Simulation summary

| Crystal | Symmetry | Functional | Least vertical distance from the electrons' band to the next, near its edge, in HSE06, up to 5 eV [eV] |
|---|---|---|---|
| chalcopyrite ZnSiAs2 | I-42d | HSE06 | 0.15 |